Simulation summary

orthorhombic NbCuLi2S4 [Pmn21, No. 31]
functional: r²SCAN
absolute value of the nuclear quadrupole coupling constant of copper: 9.64 MHz
highest NQR transition frequency for Cu: 4.83 MHz
EFG V_zz (Nb): -1.65 ×10²¹ V/m²
Nb-site field-gradient asymmetry parameter: 0.88
absolute value of the nuclear quadrupole coupling constant of niobium: 12.7 MHz
highest NQR transition frequency for Nb: 1.98 MHz

triclinic SnUIn2Br8 [P-1, No. 2]
functional: r²SCAN+U
EFG V_zz (In): 6.25 ×10²¹ V/m²
In-site field-gradient asymmetry parameter: 0.71
absolute value of the nuclear quadrupole coupling constant of indium: 117 MHz
highest NQR transition frequency for In: 18.6 MHz
EFG V_zz (Sn): -7.87 ×10²¹ V/m²
Sn-site field-gradient asymmetry parameter: 0.40

Zn3As2 [P42/nmc]
functional: r²SCAN
Zn 3d PDOS per atom integrated over occupied states: 10
Zn 3d-band center vs. VBM (occupied states): -7.54 eV
As 4s PDOS per atom integrated over occupied states: 1.8
As 4s-band center vs. VBM (occupied states): -11.29 eV
As 4p PDOS per atom integrated over occupied states: 4.7
As 4p-band center vs. VBM (occupied states): -3.11 eV

monoclinic SnZrK2Te4 [P2/m, No. 10]
functional: r²SCAN+rVV10
Fermi-level DOS including spin-orbit effects: 0.06 per eV per atom

Ca3Zn4Ga2 [C2/m]
functional: r²SCAN
modulus of rigidity (G): 35.1 GPa
modulus of elasticity: 84.6 GPa
transverse contraction ratio: 0.20
mass per unit volume: 4.55 g/cc
bulk modulus (K): 43.1 GPa
A_U: 1.1

orthorhombic Sr2SiSe4 [Pnma, No. 62]
functional: r²SCAN+rVV10
c-axis electron effective mass: 0.65 m_0
electron m* (∥ b): 0.68 m_0
a-axis electron effective mass: 7.3 m_0

hexagonal RhV3Nb2 [P63/mmc, No. 194]
functional: r²SCAN
modulus of rigidity (G): 82.1 GPa
modulus of elasticity: 219 GPa
transverse contraction ratio: 0.33
mass per unit volume: 8.08 g/cc
bulk modulus (K): 215 GPa
A_U: 0.01

monoclinic Pb3Li2Se4 [C2/m, No. 12]
functional: r²SCAN shifted to the HSE06 gap with spin–orbit coupling
refractive index n (λ → ∞): 3.61
high-frequency dielectric constant: 13.0
index of refraction at 589 nm: 4.33
birefringence Δn at long wavelengths: 0.156
optical anisotropy Δn (589 nm): 0.604
direct-transition absorption onset at α = 1 × 10⁴ cm⁻¹: 1.23 eV

V4CuGaC2 [P-6m2]
functional: r²SCAN
imaginary part of the interband dielectric function at 0.5 eV: 66
imaginary part of the interband dielectric function at 0.75 eV: 71
imaginary part of the interband dielectric function at 1 eV: 38
imaginary part of the interband dielectric function at 1.25 eV: 29
imaginary part of the interband dielectric function at 1.5 eV: 26
imaginary part of the interband dielectric function at 2 eV: 17

orthorhombic Zn4RhBa [Pmma, No. 51]
functional: r²SCAN
EFG V_zz (Ba): -3.47 ×10²¹ V/m²
Ba-site field-gradient asymmetry parameter: 0.66
absolute value of the nuclear quadrupole coupling constant of barium: 19.8 MHz
highest NQR transition frequency for Ba: 10.6 MHz
EFG V_zz (Rh): -6.95 ×10²¹ V/m²
Rh-site field-gradient asymmetry parameter: 0.73

Mg9Si5 [R-3]
functional: r²SCAN
first-neighbor distance r(Si–Si): 2.50 angstrom
shortest Mg–Si bond length: 2.69 angstrom

BaScMgPt2 [I-4m2]
functional: r²SCAN
remark: metallic, and in good metals electrons carry most of the heat
bulk-to-shear modulus ratio: 2.74
longitudinal sound velocity: 3.58 km/s
shear-wave speed c_s: 1.78 km/s
mean sound speed: 1.99 km/s
Debye characteristic temperature: 207 K
minimum lattice contribution to the thermal conductivity: 0.48 W/m-K

monoclinic PdTeO4 [C2/c, No. 15]
functional: r²SCAN shifted to the HSE06 gap
calculated onset–gap separation (E_onset − E_gap): 0.08 eV
direct-transition absorption onset at α = 10 × 10⁴ cm⁻¹: 2.98 eV
direct absorption coefficient at 589 nm: 0.00 per μm
ideal PCE at 0.5 μm absorber thickness (direct transitions only): 12.2 %

tetragonal Sn2Y4Sb [I-42d, No. 122]
functional: r²SCAN
calculated band-gap energy: 0.00 eV

trigonal V3HfC2As2 [P3m1, No. 156]
functional: r²SCAN
imaginary part of the interband dielectric function at 0.5 eV: 46
imaginary part of the interband dielectric function at 0.75 eV: 48
imaginary part of the interband dielectric function at 1 eV: 43
imaginary part of the interband dielectric function at 1.25 eV: 39
imaginary part of the interband dielectric function at 1.5 eV: 32
imaginary part of the interband dielectric function at 2 eV: 18

trigonal IrAgSbO6 [P-31c, No. 163]
functional: r²SCAN
volume dependence of the magnetic moment, ∂ln m/∂ln V: 2.60
bulk modulus (K): 67.6 GPa

monoclinic TiLaKS4 [P21/m, No. 11]
functional: r²SCAN+rVV10
average electron effective mass: 2.30 m_0

trigonal USc2Ba3O9 [P-3m1, No. 164]
functional: r²SCAN
average Bader charge of Ba: 1.59 e
average Bader charge of Sc: 2.08 e
average Bader charge of U: 2.91 e
average Bader charge of O: -1.31 e

monoclinic AuAgPt2 [C2/m, No. 12]
functional: HSE
calculated band-gap energy: 0.00 eV

half-Heusler TiFeTe
functional: r²SCAN
Fe 3d PDOS per atom integrated over occupied states: 7.2
Fe 3d-band center vs. VBM (occupied states): -1.02 eV
Ti 3d PDOS per atom integrated over occupied states: 3.0
Ti 3d-band center vs. VBM (occupied states): -1.47 eV
Te 5s PDOS per atom integrated over occupied states: 1.6
Te 5s-band center vs. VBM (occupied states): -12.70 eV

tetragonal Pt2MoTa [I4/mmm, No. 139]
functional: r²SCAN
local magnetic moment on Mo: 0.31 μB
local magnetic moment on Pt: 0.03 μB

Sc5As4S [Immm]
functional: r²SCAN
EFG V_zz (S): 0.67 ×10²¹ V/m²
S-site field-gradient asymmetry parameter: 0.37
absolute value of the nuclear quadrupole coupling constant of sulfur: 1.13 MHz
highest NQR transition frequency for S: 0.577 MHz

orthorhombic CrAsS3 [Pnma, No. 62]
functional: r²SCAN+rVV10
average electron effective mass: 0.54 m_0

tetragonal Pt5Ni4Mn4 [I4/m, No. 87]
functional: r²SCAN
magnetic moment: 0.00 μ_B/atom